Calculated properties

Task: estimate the HSE06-D3(BJ)//r2SCAN+rVV10 result for the etch step (*O)(*Si)(*SiCl)SiCl + HCl(g) → (*O)(*SiCl)SiCl2 + *SiH (HCl breaking the Si-Si back bond; O inserted in one of its back bonds) on Cl-Si(100) surface (2×1, 1 Cl on each dimer atom) (computational cell spanning 1.18 nm² in the surface plane) (remark: its k-points omit Γ, so the gap may be too wide).
Answer: computed HOMO–LUMO gap of the thin slab before the step, including surface states 2.16 eV, highest occupied orbital energy of the initial slab on the absolute vacuum scale -6.61 eV, slab LUMO energy vs. vacuum before the reaction step -4.45 eV, computed gap between the highest occupied and lowest unoccupied levels of the thin slab at the TS, including surface states 1.91 eV and computed E_gap (thin slab, incl. surface states, products adsorbed) 2.17 eV

Q: What does r2SCAN+rVV10 give for the etch step (*O)SiF3 + MeOH(g) → *OH + SiF3(OCH3)(g) (MeOH breaking the last Si-O back bond; once the site has reacted with 2 HF) on amorphous SiO2 with a surface OH density of 4.1 nm⁻² (Si site, reactant r(Si-F) = 1.56, 1.57, 1.57 Å and r(Si-O) = 1.60 Å, rupture of the 1.60 Å bond, A_cell = 1.45 nm²) (remark: one patch of a glass that a learned potential made; one site of one small amorphous model; the surface is metastable, as it has a lower form)?
A: The computed HOMO–LUMO gap of the thin slab before the step, including surface states is 6.43 eV and the computed band gap Eg of the thin slab after reaction (surface states included, any gas-phase product removed) is 6.08 eV.